Simulation summary

crystal & space group & system & functional & remark & result \\
\hline
aq. reaction producing CH3COOH + GeH(GeH3)2(OGeH3) from CH3C(O)OOH + GeH(GeH3)3 & - & undissociated molecules at 1 mol/L in pure water, no explicit solvent & PBE0-D3(BJ)/SMD//B3LYP-D4 & checked against only a few measurements & G(products) − G(reactants) at 25 °C -320.1 kJ/mol \\
Cl at the coincidence interface of Mo(110) with bcc Ta(110) & - & one solute atom per 0.63 nm², matched at 9:8 surface cells, rotated by 19.5°, Ta strained by 1.1% and 1.1% & r2SCAN meta-GGA & not checked against measurements; an idealized interface, with no sites tried inside the Ta; an atom of the conductor has entered the other material & solute free-surface segregation energy, Mo fracture surface vs bulk Mo substitutional site (negative if favourable) -7.37 eV \\
hydroxylated α-Al2O3(0001), with 15.3 bridging OH per nm² & - & band of the antisymmetric Si-Cl stretch of Cl bonded to Si (mixed with the skeletal bend at Si bonded to three Cl and O; 2 modes per cell) at the reacting site after the step O-H* + SiCl4 → O-SiCl3* + HCl, 1.4 nm² cell & DFT (PBEsol) & not checked against measurements; the product may have lower forms; less sure, as it couples to atoms that were held; rough, from few k-points & IIR per cell (in-plane, x + y) 740 km/mol \\
gas-phase reaction Ta(OH)5 → Ta(OH)4 + OH & - & - & a collision-limit estimate on PBE0-D3(BJ) & not checked against measurements & log₁₀ of the upper-bound high-pressure-limit rate coefficient in s⁻¹ at 200 °C -31.8; log₁₀ of the upper-bound high-pressure-limit rate coefficient in s⁻¹ at 300 °C -23.0; log₁₀ of the upper-bound high-pressure-limit rate coefficient in s⁻¹ at 400 °C -16.8 \\
amorphous InGaO_x (In/Ga = 3/1) & - & O atom (bonded to 1 In and 2 Ga; 3.73 Å from the defect) at interstitial H (charge -1; as a hydroxyl; nearest metals In at 2.6 Å, In at 2.6 Å, In at 2.7 Å, Ga at 2.8 Å and Ga at 2.9 Å) & r2SCAN meta-GGA & not checked against measurements; a learned potential made the glass; it may ionize in a larger cell; metals trap two of the electrons, and in HSE06 such forms are almost never as stable as charge +1; without the cell's charged background, about 0.2 eV higher per unit of positive charge; with the core hole its sign may differ & initial-state chemical shift of the O 1s binding energy from its mean in the defect-free film 0.33 eV; initial-state O 1s core-level binding energy shift relative to the same atom in the defect-free structure 0.00 eV \\
gaseous LaH & - & name: lanthanum monohydride & ωB97M-V//ωB97X-D3(BJ) & spin-contaminated & 2S+1 (ground state) 1 \\
cubic AgTe3 & Im-3m & r2SCAN structure & r2SCAN + spin-orbit coupling + Boltzmann transport with a constant mean free path & the same calculation in r2SCAN missed its lab check; without dispersion, so weakly bound layers or chains may lie too far apart; the lattice has imaginary phonons at 295 K in one or more functionals & low-field ordinary Hall constant at 295 K (positive if hole-like) 0.747 ×10⁻¹⁰ m³/C \\
rutile-phase TiO2 containing 2 Al in place of Ti and 1 vacant O site per 16 formula units & - & lowest arrangement found, (100) film at +1% biaxial strain, space group P1, the ideal rutile cell's axes & r2SCAN+rVV10 & not checked against measurements; the rutile cell can't hold a distortion that may lower it; undoped rutile TiO2 comes out much too soft; includes local shifts around the defects & mean Ti polar displacement ⟨ua⟩ 0.034 angstrom; average Ti polar off-centering along b 0.035 angstrom; average polar displacement of Ti along c 0.032 angstrom \\
amorphous GaZnO_x (Ga/Zn = 1/5) & - & Zn atom (bonded to 3 O; 3.33 Å from the defect) at an O vacancy holding one H (charge +1; as H on metal; the missing O was bonded to 4 Zn; nearest metals Zn at 1.7 Å, Zn at 2.1 Å, Zn at 2.7 Å, Zn at 2.7 Å and Ga at 3.2 Å) & LAK on r2SCAN geometries & such values missed their lab check; a learned potential made the glass & C_Q(⁶⁷Zn) 43.5 MHz \\
wurtzite GaN & P63mc & Sn on Ga's site next to a vacancy of Ga, charge -1, spin 1/2, about C1 symmetry, nucleus: Ga with 4 N at 1.92 to 1.96 Å, 1.92 Å from the atom with the most spin, the higher in isotropic coupling's size of 2 such & HSE06 hybrid DFT & the isotropic part lacks core polarization & gallium-69 hyperfine parameter along the principal axis of weakest coupling -103 MHz; intermediate-magnitude principal value of the ⁶⁹Ga hyperfine tensor -106 MHz; largest-magnitude principal value of the ⁶⁹Ga hyperfine tensor -107 MHz \\
the aqueous cleavage of the Ge-H bond of Ge(SiH3)2F-H (a cluster model of SiGe) by HF & - & 3 further explicit waters, etchant at 1 mol/L, associative path & ωB97M-V/SMD//B3LYP-D4 & this method missed its lab check; the change with temperature is unreliable; ωB97M-V's barriers for Ge and SiGe are far above those from measured etch rates & effective activation Gibbs energy at 80 °C (maximum rise above the lowest preceding minimum, reactants included) 131.8 kJ/mol; decadic logarithm of the Eyring–Polanyi rate per bond in s⁻¹ at 80 °C with etchant at 1 mol dm⁻³ -6.6 \\
cubic ZnS & F-43m & Mn substituting for Zn at an intrinsic stacking fault (ISF) on (111), charge 0 & HSE06 on r2SCAN geometries & not checked against measurements & segregation energy at the site closest to the fault plane (negative = bound) -0.016 eV \\
single Ca atom on freestanding 1H-phase WSe2 monolayer with two Se vacancies on opposite faces at nearest sites & - & - & RPBE on r2SCAN+rVV10 geometries & the same calculation in r2SCAN+rVV10 missed its lab check & −ΔE_ads at the most stable site, relative to the free atom 2.12 eV; energy of the transition state for crossing the sheet, with the free atom as zero 2.62 eV; lowest-energy-site energy with respect to an adatom on the pristine monolayer -2.06 eV; energy of the penetration transition state referenced to the adatom on the pristine sheet 2.68 eV \\
rutile-phase TiO2 containing 1 Mg in place of Ti and 1 vacant O site per 8 formula units & - & lowest arrangement found, (110) film clamped to the lattice of SnO2, space group P1, the ideal rutile cell's axes a ≤ b, single domain at 0 K and fixed strain & r2SCAN+rVV10 with PBEsol's Born charges and ε∞ & this method missed its lab check; for one orientation of the dopants; the cell is polar, so this may be a frozen ferroelectric's response; undoped rutile TiO2 comes out much too soft & relative permittivity normal to the film between −1 and +1 MV/cm 32.7; out-of-plane induced polarization at 1 MV/cm (stiffer sense) 2.80 μC/cm2; energy density ∫E dP on charging to 1 MV/cm in the stiffer of the two out-of-plane directions 1.39 J/cm³ \\
gaseous HfMeCl2⁻ & - & singlet, anion of: dichloro(methyl)hafnium & ωB97X-D3(BJ) & - & Hirshfeld atomic charge of Hf 0.04 e; Hirshfeld charge on the CH₃ ligand -0.34 e; Hirshfeld charge per Cl atom -0.34 e \\
180° wall between polar domains on the (10-10) plane of wurtzite BeO & - & the zigzag inversion boundary IDB*, at -4% biaxial strain across the polar axis & LDA on r2SCAN+rVV10 geometries & not checked against measurements & domain wall formation energy (DWE) 299.8 mJ/m²; domain-wall sideways-motion barrier per unit area (entire wall advancing one step) 720.3 mJ/m² \\